| Formula | Method | Result |
|---|---|---|
| P-3m1 MgI2(0001) on P63/mmc SrCuAs(11-20) | r2SCAN+rVV10 with HSE06 band edges | valence band offset (MgI₂ relative to SrCuAs) -3.75 eV; conduction band offset (MgI₂ relative to SrCuAs) -0.136 eV |
| WS₂(0001)/MgO₂H₂(0001) | r2SCAN+rVV10 with HSE06 band edges | valence band offset (WS₂ relative to MgO₂H₂) 0.518 eV; conduction band offset (WS₂ relative to MgO₂H₂) -4.52 eV |
| TeO₂(100)/Te₂O₅(100) | r2SCAN+rVV10 with HSE06 band edges | valence band offset (TeO₂ relative to Te₂O₅) 0.926 eV; conduction band offset (TeO₂ relative to Te₂O₅) 1.72 eV |
| GaAs₀.₅Sb₀.₅/In₀.₂₅Al₀.₇₅As heterojunction on a (001) In₀.₀₅Ga₀.₉₅As substrate | HSE06+SOC | conduction band offset (In₀.₂₅Al₀.₇₅As relative to GaAs₀.₅Sb₀.₅) -0.00232 eV; valence band offset (GaAs₀.₅Sb₀.₅ relative to In₀.₂₅Al₀.₇₅As) 0.965 eV; calculated bandgap of GaAs₀.₅Sb₀.₅ 0.863 eV; calculated bandgap of In₀.₂₅Al₀.₇₅As 1.83 eV |